Calculated properties

[ωB97M-V//r2SCAN+rVV10] clean InAs(110), reaction PH3(g) → PH2* + H* (dissociative adsorption; PH2 goes to the In atom and H to the As atom) at two bonded surface atoms (bare In and bare As), 1.57 nm² cell (remark: r2SCAN+rVV10 missed its lab check on barriers): activation barrier from the adsorbed state = 1.69 eV, transition-state energy relative to the separated reactants = 1.00 eV, reverse barrier = 1.49 eV
[rev-vdW-DF2//r2SCAN+rVV10] hydroxylated monoclinic HfO2(-111), with 2.3 terminal OH, 2.3 bridging OH and 2.3 H2O per nm², reaction O-H* + SiH3(NiPr2) → O-SiH3* + HNiPr2 (first ligand exchange), 1.31 nm² cell (remark: r2SCAN+rVV10 missed its lab check on barriers; a higher saddle may lie on the way): activation barrier from the adsorbed state = 0.41 eV, transition-state energy relative to the separated reactants = -0.17 eV